DFT results

ωB97M-V with measured sublimation enthalpies predicts that the reaction Rh(acac)3(g) + 24 O3(g) → Rh(s) + 15 CO2(g) + 21/2 H2(g) + 24 O2(g) (acac: acetylacetonate) (remark: this method missed its lab check) has an enthalpy of reaction at 298 K of -94.03 eV.